Simulation summary

compound, space group, case, functional, remark, result
trigonal Ga2Ge2Te5, "P-3m1, trigonal", +3% biaxial strain in the (0001) plane, rev-vdW-DF2, doubtful, DOS within ~0.2 eV of EF 0.417 states/eV per atom; strain-induced change in total energy 9.871 meV atom⁻¹
orthorhombic K2O6TeTi, "Amm2, orthorhombic", -, PW91, -, DOS within ~0.2 eV of EF 0.100 states/eV per atom
WC-type NbN, P-6m2, -, PBE+SOC, -, DOS within ~0.2 eV of EF 0.116 states/eV per atom
tetragonal Co2IrTa, "P4/mmm, tetragonal", +3.38% shear strain between [110] and [001], DFT (PBE), -, DOS within ~0.2 eV of EF 0.828 states/eV per atom; mean magnitude of the group velocity on the Fermi surface 2.978 10⁵ m/s; strain-induced change in total energy 8.906 meV atom⁻¹; shearing stress 6.418 GPa